Within PBEsol+SOC, cubic MnCo intermetallic [Pm-3m] is found to have a DOS near E_F (about ±0.2 eV) of 0.897 states/eV per atom, a maximum local spin moment of 2.730 μB and a largest absolute orbital contribution to an atom's magnetic moment of 0.041 μB. tetragonal MnCo4Ni4 intermetallic [I4/mmm] was studied in MEAM (force field), where its C44 equals 94.77 GPa, its Poisson's ratio (Hill) equals 0.322, its polycrystalline longitudinal sound velocity equals 5.875 km/s, its speed of sound (shear waves, polycrystal) equals 3.014 km/s and its θ_D^el equals 449.9 K. Within r²SCAN, tetragonal calcium bismuth oxide Ca5Bi2O2 [P4/mmm] is found to have a ΔH_f of -2.01 eV atom⁻¹. InAl3P4 [I4/mmm] was studied in GFN1-xTB (tight binding), where its C44 equals 19.87 GPa, its Poisson's ratio (Hill) equals 0.324, its polycrystalline longitudinal sound velocity equals 6.190 km/s, its speed of sound (shear waves, polycrystal) equals 3.159 km/s and its θ_D^el equals 400.5 K. Within rev-vdW-DF2, Ga2TeS [P-3m1] (+1.6% uniaxial strain along [1-100], other dimensions held) is found to have a computed energy gap of 0.00 eV. tetragonal lanthanum cobalt nickel arsenide LaCoNiAs2 [P4/nmm] was studied in MACE-MPA-0 (machine-learned potential), where its cell volume per atom equals 16.9 Å3/atom. Within GGA-PBEsol, cubic perovskite TaLiO3 (remark: doubtful) is found to have an electron effective mass of 0.40 m_e. hexagonal LaNiBi intermetallic [P63/mmc] was studied in PET-OMat-S (machine-learned potential), where its Hill-averaged shear modulus G_H equals 24.23 GPa, its polycrystalline Young's modulus (Hill) equals 65.24 GPa, its C11 equals 113.6 GPa, its C12 equals 85.12 GPa, its C13 equals 43.95 GPa and its C33 equals 86.65 GPa. trigonal ordered In0.5Al0.5Sb [P3m1] was studied in HSE06@PBE, where its computed E_g^dir equals 0.944 eV. hexagonal Cr4Al23 intermetallic [P63/mmc] was studied in r²SCAN (remark: without LO-TO splitting), where its top zone-centre optical mode equals 438 cm⁻¹. Within PET-OMat-S (machine-learned potential), tetragonal Zr2TaCu3 intermetallic [P4/mmm] is found to have a bulk modulus B_0 of 134 GPa. rhombohedral Ga2ScBN4 [R3m] (on the lattice of ScAl2BN4) was studied in GGA-PBEsol, where its computed energy gap equals 2.51 eV. Rh3Pt4 [Immm] (+2.4% uniaxial strain along [001], other dimensions held) was studied in PET-MAD-S 1.6 (machine-learned potential), where its strain-induced change in total energy equals 7.979 meV atom⁻¹ and its uniaxial stress (tension positive) equals 6.976 GPa. tetragonal ScNbRuIn intermetallic [P4mm] was studied in BEEF-vdW (remark: without LO-TO splitting), where its top zone-centre optical mode equals 233 cm⁻¹. Cu2C3S3 [P-1] was studied in r²SCAN, where its computed energy gap equals 0.00 eV. orthorhombic strontium copper selenide SrCuSe2 [Cmcm] (-2.4% biaxial strain in the (001) plane) was studied in r²SCAN, where its cell volume per atom equals 25.3 Å3/atom.